Simulation summary

Nb2TaSi2C5 (P3m1) by r2SCAN+D3(BJ)-ATM => DOS near EF (about ±0.2 eV) 0.298 states/eV per atom
Mo8NbTa (Cmmm) by r2SCAN+SOC => DOS near EF (about ±0.2 eV) 0.447 states/eV per atom
Sn2Cd3ZnSr2Si2 (C2), lattice parameters set to Sr2ZnCd3Ge2Si2 values by r2SCAN+SOC => DOS near EF (about ±0.2 eV) 0.182 states/eV per atom
IrSrGe2 (R-3m) by HISS+SOC => DOS near EF (about ±0.2 eV) 0.457 states/eV per atom, ⟨vF⟩ 4.816 10⁵ m/s